First-principles data

formula & symmetry & system & functional & remark & result \\
\hline
beta-gallium sesquioxide & - & point defect Te_O, O site type: 3 × Ga at mean 1.91 Å, spin polarization 0 μB at q = +6 and 1 μB at q = +5, metastable minimum used for q = +6 & r²SCAN & it has rearranged away from the named sites; the same atoms are lower as another defect; one charge is never the lowest (negative U); an unsure charge correction; this method missed its lab check & (5+/6+) transition level above the valence band 0.53 eV; (5+/6+) transition level below the conduction band 2.49 eV \\
elementary step cyclo[CH₂CH₂CH₂CHCHCH]* → 1,3-CHD* + H* over Ni(111) & - & chd: 1,3-cyclohexadiene & r2SCAN+rVV10//rev-vdW-DF2 & not checked against measurements & ΔrE for separately adsorbed species -0.04 eV \\
C dangling bond (three Si back bonds) near the interface of SiO₂ with the polar faces of 4H-SiC & - & 0.8 Å into the 4H-SiC from interface 2, the C face, (000-1), of 4H-SiC against SiO2, total charge +1, reaction: among the atoms of C-H + H in a bond of the channel, a step that breaks C-H and Si-H and forms C-H and C-Si & HISS + transition-state theory with a kT/h prefactor & one path at one site in one model; a more direct path may be much lower; the products have a lower arrangement; the same calculation in HSE06 missed its lab check & base-10 logarithm of the reverse rate constant (s⁻¹) including zero-point energy at 125 °C 2.0; base-10 logarithm of the reverse rate constant (s⁻¹) including zero-point energy at 400 °C 6.7 \\
clean (111) facet of Cu & - & tetrakis(dimethylamido)hafnium adsorbed on a full inhibitor layer of (dimethylamino)dimethyl(octyl)silane (bound by SiMe2(nOct)(NMe2) → SiC12H28N* + ½ H2; 1.3 per nm²), 1.48 nm² of surface per supercell & optB88-vdW//r2SCAN+rVV10 & not checked against measurements & adsorption energy of the intact molecule, negative when bound -1.00 eV \\
bare AlN(101̄0) & - & reaction AlCl3(g) → AlCl2* + Cl* (dissociative adsorption; AlCl2 goes to the N atom and Cl to the Al atom) at two bonded surface atoms (bare Al and bare N), slab model with a 1.23 nm² lateral cell & transition-state theory on HSE06-D3(BJ)//r2SCAN+rVV10 & r2SCAN+rVV10 missed its lab check on barriers & log k (base 10, s⁻¹) referenced to the adsorbed state, T = 1100 °C 11.5; log k (base 10, s⁻¹) referenced to the adsorbed state, T = 1350 °C 11.7; log k (base 10, s⁻¹) referenced to the adsorbed state, T = 1600 °C 11.8 \\
amorphous In-Ga-Zn oxide (In:Ga:Zn = 1:4:1) & - & O atom (neighbours Ga at 1.83 Å (which has 4 O), Ga at 1.86 Å (3 O), Zn at 1.86 Å (4 O); 3.09 Å from the defect) at an O vacancy (charge +1; the missing O was bonded to 2 Ga and 1 Zn; nearest metals Zn at 1.8 Å, Ga at 1.8 Å, Ga at 2.3 Å, Zn at 3.5 Å and In at 3.6 Å) & HSE06 on r2SCAN geometries & not checked against measurements; a learned potential made the glass; this form is never the stable one in HSE06 & ¹⁷O isotropic hyperfine coupling constant -60.0 MHz; principal ¹⁷O HFCC (smallest in magnitude) -49.6 MHz; ¹⁷O HFC tensor principal value of intermediate magnitude -50.1 MHz; largest-magnitude principal component of the oxygen-17 hyperfine interaction -80.1 MHz \\
elemental tantalum & Im3̄m, No. 229 & randomly distributed H interstitials, 6.0 defects per 100 lattice sites & GGA-PBEsol & - & shortest H–H distance 2.30 Å; shortest H–Ta distance 1.89 Å; shortest Ta–Ta distance 2.73 Å \\
amorphous InGaZnO₄ & - & O atom (bonded to 1 In and 2 Ga; to 1 In, 2 Ga and 1 Zn without the defect; 3.65 Å from the defect) at an O vacancy (charge +2; the missing O was bonded to 1 In and 3 Zn; nearest metals Zn at 2.2 Å, In at 2.2 Å, Zn at 2.4 Å, Zn at 2.5 Å and Zn at 3.3 Å) & LAK on r2SCAN geometries & such values missed their lab check; a learned potential made the glass & C_Q (e²qQ/h) of ¹⁷O 4.62 MHz \\
loss of I⁻ from CF₂I₂ on gas-phase electron attachment to leave neutral CF₂I & - & - & ωB97M-V//ωB97X-D3(BJ) & not checked against measurements & thermochemical threshold at 0 K -0.96 eV \\
rupture of the Si–O bond of Si(OSiH₃)(OH)₂-OSiH₃ (a molecular model of SiO₂) by F⁻-assisted water attack in aqueous medium & - & 3 added explicit waters, c(etchant) = 1 mol/L, along the associative path & r2SCAN-D4/SMD//B3LYP-D4 & this method missed its lab check & reactant-complex free energy at 25 °C, referenced to the free reactants 1.6 kJ mol⁻¹; Gibbs energy of activation Δ‡G for TS1 measured from the isolated reactants (formation of the Si-O bond, 25 °C) 53.0 kJ mol⁻¹; ΔG(INT1, adduct) at 25 °C relative to separated reactants 48.3 kJ mol⁻¹; ΔG of TS2 vs. separated reactants (H transfer, 25 °C) 53.2 kJ mol⁻¹; ΔG(IM2) relative to isolated reactants (adduct, T = 25 °C) 46.6 kJ mol⁻¹; free energy of the H-transfer transition state TS3 relative to the isolated reactants at 25 °C 62.9 kJ mol⁻¹ \\
(2×2)-O/Ru(0001) (0.25 ML, hcp hollow) & - & Si atom (bonded to 3 H and Cl) of intact adsorbed SiH3Cl, coverage 0.99 × 10¹⁴ cm⁻² & RPBE ΔSCF on r2SCAN+rVV10 geometries & its lab check passed, but had no case like this; at best metastable, as a reacted form is lower & Si 2p3/2 BE (vs. EF, one-point calibration to experiment) 101.31 eV \\
atomic Cl adsorbed on Si/Ti-terminated Ti5Si3(0001) & - & - & optB88-vdW//rev-vdW-DF2 & the same calculation in rev-vdW-DF2 missed its lab check; the program warned about an electronic state & chemisorption or physisorption energy (negative if bound) -5.05 eV; formation energy referenced to gas-phase HCl and H₂ -2.85 eV \\
the gas-phase dissociative ionization e⁻ + VEtCl3 → VEtCl2 + Cl⁺ + 2 e⁻ & - & - & PBE0-D3(BJ)//ωB97X-D3(BJ) & not checked against measurements & thermochemical threshold at 0 K 16.30 eV \\
Dy-doped polar orthorhombic Hf₀.₅Zr₀.₅O₂ (Pca2₁) with Dy on 6.25% of cation sites and charge-compensating vacancies on 1.56% of O sites & - & no applied stress, one quasirandom Hf₁₅Zr₁₅Dy₂O₆₃ supercell, lowest-energy route found for polarity inversion of 32 f.u., path unconstrained & r2SCAN+rVV10 & not checked against measurements & ferroelectric switching energy barrier 41.4 meV per formula unit \\
SiHMe3 adsorbed on Si0.5Ge0.5(100)-(2×1), with one H on each dimer atom & - & coverage 0.82 × 10¹⁴ cm⁻², molecular state & r2SCAN+rVV10 & one random arrangement of the alloy & shortest nonbonded distance from Si of the adsorbed species to H of the substrate surface 3.08 Å \\
bare Co(0001) & - & Cl atom (bonded to 3 Co of the surface; one of 2 alike) of reacted Cl2 (split into 2 × Cl (on Co)), coverage 1.19 per nm² & r2SCAN ΔSCF on r2SCAN+rVV10 geometries & other products may be lower & Cl 2p3/2 BE (vs. EF, one-point calibration to experiment) 198.67 eV \\
H-covered Pd(111) at a coverage of 15.3 H atoms/nm², starting from the clean surface & - & removal of one surface atom as Pd(g), periodic surface cell, 0.79 nm² in area & rev-vdW-DF2//r2SCAN+rVV10 & not checked against measurements; an upper bound; its electronic state is in doubt; r2SCAN+rVV10's magnetism here may be an artefact & energy cost of removal at the easiest site found, with any ligands abstracted from the surface 5.16 eV \\
LiF (100) surface & - & reaction Li* + F* + CH3CN(g) → Li vacancy + LiF(CH3CN)(g) at a top Li atom (originally bonded to 5 F), periodic surface cell, 1.18 nm² in area & RPBE//r2SCAN+rVV10 & not checked against measurements & overall ΔE per removed atom 2.44 eV \\
a-SiO₂ with a surface OH coverage of 4.1 per nm² & - & trimethoxy(propyl)silane adsorbed, 1.45 nm² of surface per supercell & transition-state theory on ωB97M-V//r2SCAN+rVV10 & not checked against measurements; one patch of a glass that a learned potential made; the slab has a lower form & Ea(molecular desorption, 250 °C) in the Arrhenius rate law 1.36 eV; log10 of the molecular desorption rate constant in s⁻¹ at 150 °C 4.3; log10 of the molecular desorption rate constant in s⁻¹ at 250 °C 7.4; log10 of the molecular desorption rate constant in s⁻¹ at 350 °C 9.5; log10 of the molecular desorption rate constant in s⁻¹ at 450 °C 11.0 \\
transition state in the aqueous oxidation of the Ge-H bond of Ge(GeH3)F2-H (a cluster model of germanium) by peracetic acid & - & 3 further explicit waters, etchant at 1 mol/L, one-step oxidation; at this point: 2 Ge-O bonds form, H-O forms, Ge-H breaks, O-O breaks and 2 H transfers & B3LYP-D4/C-PCM & - & r(Ge–H_leaving) 1.650 Å; unsigned wavenumber of the imaginary mode 853 cm-1 \\
aqueous [SnF3(OH)2(H2O)]⁻ & - & octahedral, singlet & ωB97M-V/SMD//B3LYP-D4 with no outer waters & - & intrinsic atomic orbital partial charge on tin 2.06 e; mean IAO ligand charge ⟨q(F)⟩ -0.70 e; IAO charge per coordinated OH group (avg.) -0.57 e; IAO charge on the water ligand 0.17 e; most positive H atomic charge (IAO) 0.441 e \\
4H-carborundum & - & point defect As_C, 4H, C(h) site, q = +1 & PBEsol (partly with r2SCAN force constants) + T-matrix & not checked against measurements; the defect's scattering is probably a little low; a weak resonance can come from the cell's size & frequency of resonant phonon scattering 5.0 THz \\
gaseous hmds & - & name: bis(trimethylsilyl)aminyl radical & binary-encounter-Bethe (BEB) theory on Hartree-Fock orbitals with an ωB97M-V threshold & - & maximum total electron-impact ionization cross section 24.9 Å² \\
isolated neutral Ca–Sr atom pair & - & lowest-energy electronic solution found, interaction potential in units of the bare nucleus–nucleus Coulomb energy & scalar-relativistic r2SCAN & not checked against measurements & φ(r = 1.2 Å) 0.00739; φ(r = 1.3 Å) 0.00565; φ(r = 1.4 Å) 0.00434; φ(r = 1.5 Å) 0.00334; φ(r = 1.6 Å) 0.00257; φ(r = 1.8 Å) 0.00155 \\